First-principles data

α-quartz SiO2(0001) with 9.7 F per nm², etch step (*O)2SiF2 + ClF3(g) → (*O)SiF3 + *OClF2 (ClF3 breaking the Si-O back bond), 1.44 nm^2 surface supercell by RPBE//r²SCAN+rVV10 (remark: not checked against measurements) → reactant adsorption energy before reaction (negative means binding) 0.16 eV
H-terminated Si0.5Ge0.5(100)-(2×1) with one H per dimer atom, etch step (*GeH)(*Si)2SiH + H2O(g) → (*Si)2SiH(OH) + *GeH2 (H2O breaking the Si-Ge dimer bond), silicon atom with starting bonds of 1.49 Å to hydrogen, 2.35 and 2.36 Å to silicon and 2.46 Å to germanium, losing the 2.46 Å bond, 1.22 nm² simulation cell by HSE06-D3(BJ)//r²SCAN+rVV10 (remark: not checked against measurements; one random arrangement of the alloy) → E_ads of the reactant (negative if bound) -0.18 eV, reaction energy from separated reactants to product -0.62 eV
Si(100)-(2×1), with one H on each dimer atom, reaction Si-H* + SiMe3(NMe2) → Si-NMe2* + SiHMe3 (ligand's swap with surface hydrogen), 1.18 nm² cell by HSE06-D3(BJ)//r²SCAN+rVV10 (remark: not checked against measurements) → reactant adsorption energy (negative if bound) -0.56 eV, energy of the separated products relative to the separated reactants -0.09 eV, energy change from separated reactants to products still adsorbed on the surface -0.47 eV, E_des (product) 0.38 eV
hydroxylated monoclinic HfO2(-111), with 2.3 terminal OH and 2.3 bridging OH per nm², reaction O-Hf(NEtMe)3* + H2O → O-Hf(NEtMe)2(OH)* + HNEtMe (co-reactant's ligand exchange; following O-H* + Hf(NEtMe)4 → O-Hf(NEtMe)3* + HNEtMe; the grafted Hf is bonded to two O of the surface), 1.31 nm² cell by RPBE//r²SCAN+rVV10 (remark: not checked against measurements) → reactant adsorption energy (negative if bound) -0.51 eV, energy of the separated products relative to the separated reactants -1.07 eV, reaction energy ΔE, separated reactants → separated products, at the most favorable site found -1.79 eV, energy change from separated reactants to products still adsorbed on the surface -0.15 eV, E_des (product) -0.92 eV
hydrogen-covered (0001) face of 4H-SiC with bilayer-high surface steps, reaction NH2(g) + H* → NH3(g) (abstraction by a radical) at a surface C atom at a step's edge, periodic surface cell, 2.62 nm² by RPBE//r²SCAN+rVV10 (remark: not checked against measurements) → reactant adsorption energy (negative if bound) 0.00 eV, energy of the separated products relative to the separated reactants -0.51 eV, energy change from separated reactants to products still adsorbed on the surface -0.48 eV, E_des (product) -0.03 eV
β-Si3N4(0001), surface coverage 6.0 NH2 nm⁻² and 6.0 NH nm⁻², reaction N-H* + MgCp2 → N-Mg(C5H5)* + CpH (first ligand exchange), periodic surface cell, 1.50 nm² by RPBE//r²SCAN+rVV10 (remark: not checked against measurements) → reactant adsorption energy (negative if bound) 0.64 eV, energy of the separated products relative to the separated reactants 0.42 eV, reaction energy ΔE, separated reactants → separated products, at the most favorable site found 0.32 eV, energy change from separated reactants to products still adsorbed on the surface 1.45 eV
(2×1) Ge(100) with one hydrogen atom chemisorbed on each atom of the surface dimers, etch step (*Ge)2(*GeH)GeF + H2O(g) → (*Ge)2GeF(OH) + *GeH2 (H2O breaking the Ge-Ge dimer bond), supercell cross-section 1.28 nm² by RPBE//r²SCAN+rVV10 (remark: not checked against measurements) → E_ads of the reactant (negative if bound) -0.02 eV, reaction energy from separated reactants to product 0.27 eV
clean wurtzite ZnO(10-10) surface, ligand transfer O* + CF4 → O-CF3* + F*, which hands F to a top Zn atom (originally bonded to 3 O), 1.34 nm^2 surface supercell by rev-vdW-DF2//r²SCAN+rVV10 (remark: not checked against measurements) → reactant adsorption energy before reaction (negative means binding) -0.20 eV, reaction energy from the separated reactants to the product -1.42 eV